DFT results

r2SCAN predicts that tetragonal Fe3CuAl4 (P4/mmm, no. 123) has a lightness in the CIE L*a*b* color space of 77, a CIELAB a* of 0.00, a b* of 6 and a C* of 6.
r2SCAN gives orthorhombic CsKHgS2 (Cmme, no. 67) an Eg (r2SCAN, no SOC) of 2.60 eV.
r²SCAN+U gives triclinic LiCo8O16 (P1, no. 1) a main component Vzz of the EFG tensor at Li of 0.072 ×10²¹ V/m², an EFG asymmetry parameter η at the Li site of 0.71, an absolute value of the nuclear quadrupole coupling constant of lithium of 0.069 MHz and a highest-frequency Li NQR line of 0.037 MHz.
r2SCAN gives monoclinic La3IrPd (C2/m, no. 12) a formation energy from the elements of -0.70 eV per atom.
r²SCAN shifted to the HSE06 gap predicts that antifluorite Li2Se (Fm-3m, no. 225) has a long-wavelength index of refraction of 2.03, an electronic part of the relative permittivity (εel) of 4.13, a refractive index at 589 nm of 2.10, an Abbe number (νd) of 21, a direct-transition absorption onset at α = 1 × 10⁴ cm⁻¹ of 4.41 eV and a calculated energy difference ΔE (absorption onset minus band gap) of 0.59 eV.
r2SCAN gives tetragonal Y2Ni4CuP3 (P-4m2, no. 115) a resistivity–mean free path product along the worst axis of 34.9 ×10⁻¹⁶ Ω m².
r2SCAN gives tetragonal Sc9MgZr2 (P4/mmm, no. 123) a resistivity–mean free path product along the worst axis of 32.7 ×10⁻¹⁶ Ω m² and a spin polarization P of the electric current of -2 %.
r2SCAN gives monoclinic Y3ZnGa3 (C2/m, no. 12) a ⟨V_Bader⟩(Y) of 17.6 Å3, a ⟨V_Bader⟩(Zn) of 20.0 Å3 and a ⟨V_Bader⟩(Ga) of 27.2 Å3.
r2SCAN gives cubic Mg3Ir2Al (Fd-3m, no. 227) a density of states at the Fermi energy of 0.28 per eV per atom.
r2SCAN gives C14 Laves phase KAu2 a resistivity–mean free path product along the worst axis of 20.9 ×10⁻¹⁶ Ω m².
r2SCAN gives rhombohedral Al3Sn(BO3)4 (R32, no. 155) a m*_DOS (electrons) of 4.4 m_e, an effective density of states in the conduction band at 300 K of 2.3e+20 cm^-3, an energy separation to the next conduction band of the same spin of 0.09 eV, a hole effective mass of 8.4 m_e, a valence band DOS mass of 9.2 m_e and an effective density of states at the valence band edge at 300 K of 7e+20 cm^-3.
r2SCAN predicts that orthorhombic Sc2Pd2In (Immm, no. 71) has a V/N of 19.3 Å^3/atom.
r2SCAN gives orthorhombic GdAl (Pbcm, no. 57) a rigidity modulus of 42.1 GPa, a Young modulus of 103 GPa, a transverse contraction ratio of 0.23, a mass density of 6.33 g cm⁻³, a bulk modulus of elasticity of 62.2 GPa and a universal anisotropy of 0.07. Experiment gives GdAl (Pbcm) a density of 6.374 g/cm³ (rhombic, X-ray density).
r2SCAN predicts that tetragonal SrMg6Si2 (P4/mmm, no. 123) has an ε2^inter(3 eV) of 10 and an ε2^inter(5 eV) of 2.7.
r²SCAN+rVV10 predicts that orthorhombic RaAg2SnS4 (I222, no. 23) has a first-neighbor distance r(Sn–S) of 2.40 Å, a first-neighbor distance r(Ag–S) of 2.46 Å and a first-neighbor distance r(Ra–S) of 3.33 Å.
r2SCAN gives orthorhombic Y2NiGe4 (Amm2, no. 38) a rigidity modulus of 54.8 GPa, a Young modulus of 137 GPa, a transverse contraction ratio of 0.25, a mass density of 6.49 g cm⁻³, a bulk modulus of elasticity of 90.3 GPa and a universal anisotropy of 0.24.
HSE06 predicts that trigonal CdPtCl6 (P-31c, no. 163) has a calculated bandgap energy of 3.38 eV.
r²SCAN+rVV10 predicts that C12H18O5 (P-1) has an electron effective mass me* at 12° to [1−10] of 3.9 m_e and an electron effective mass me* at 10° to [110] of 11 m_e.
r²SCAN+rVV10 predicts that tetragonal Cu2MgI4 (P-42m, no. 111) has an average electron effective mass of 0.25 m_e.
r²SCAN+rVV10 predicts that triclinic C20H30N2O6P2 (P-1, no. 2) has a mean atoms-in-molecules (AIM) charge on C of 0.11 e, a mean atoms-in-molecules (AIM) charge on H of 0.06 e, a mean atoms-in-molecules (AIM) charge on P of 3.61 e, a mean atoms-in-molecules (AIM) charge on O of -1.43 e and a mean atoms-in-molecules (AIM) charge on N of -1.30 e.
r²SCAN+rVV10 predicts that orthorhombic Ba2Sb2As (Immm, no. 71) has a free-carrier plasma frequency of 3.96 eV, a vF,rms of 7.06 ×10⁵ m/s, a ρλ of 24.6 ×10⁻¹⁶ Ω m², a ħω_p,min of 0.59 eV, a maximum plasma energy ħω_p of 6.12 eV and a resistivity–mean free path product along the best axis of 10.9 ×10⁻¹⁶ Ω m².
r2SCAN predicts that tetragonal Ba5Sb (P4/mmm, no. 123) has a barium 5p occupation number per atom of 6.0, an occupied Ba 5p band center relative to the Fermi level of -14.72 eV, an antimony 5s occupation number per atom of 1.8, an occupied Sb 5s band center relative to the Fermi level of -8.48 eV, an antimony 5p occupation number per atom of 4.9 and an occupied Sb 5p band center relative to the Fermi level of -1.71 eV.
r2SCAN predicts that orthorhombic TbFe6Ge6 (Cmcm, no. 63) has a ⟨V_Bader⟩(Tb) of 15.3 Å3, a ⟨V_Bader⟩(Fe) of 11.8 Å3 and a ⟨V_Bader⟩(Ge) of 16.6 Å3.
r2SCAN gives cubic MoRu2Zn (Fm-3m, no. 225) a 400–700 nm absorption cross section per volume of a sphere in water in the small-particle limit of 4.8 μm²/μm³ and a 700–1350 nm absorption cross section per volume of a sphere in water in the small-particle limit of 1.7 μm²/μm³.
r2SCAN predicts that trigonal Li2PuN2 (P-3m1, no. 164) has a mean atoms-in-molecules (AIM) charge on Li of 0.85 e, a mean atoms-in-molecules (AIM) charge on Pu of 1.95 e and a mean atoms-in-molecules (AIM) charge on N of -1.83 e.
r²SCAN+U+rVV10 predicts that monoclinic LiTiCl4 (P2/m, no. 10) has a formation energy from the elements of -1.96 eV per atom.
r2SCAN gives monoclinic Pd8Ga2Te (C2/m, no. 12) a N(EF) including spin-orbit coupling of 0.44 per eV per atom.
r2SCAN predicts that monoclinic Cu2Zn6Al (C2/m, no. 12) has an ε2^inter(3 eV) of 7.5 and an ε2^inter(5 eV) of 4.3.
HSE06 predicts that tetragonal La2Cu2O2TeS (P4mm, no. 99) has a calculated smallest direct gap of 2.30 eV, a calculated fundamental gap including spin–orbit effects of 2.12 eV and a calculated lowest direct bandgap including spin-orbit interaction of 2.12 eV.
HSE06 gives tetragonal K4AtO5 (I4, no. 79) a calculated bandgap energy of 1.68 eV.
r2SCAN predicts that monoclinic Na2In2B2P4O16(OH)2 (P21/c, no. 14) has an electron effective mass me* at 12° to [10−1] of 0.56 m_e, an electron mass parallel to the b-axis of 0.61 m_e and an electron effective mass me* at 22° to [101] of 0.63 m_e.
r2SCAN gives Na6Au2Ga (R-3m) a N(EF) including spin-orbit coupling of 0.40 per eV per atom.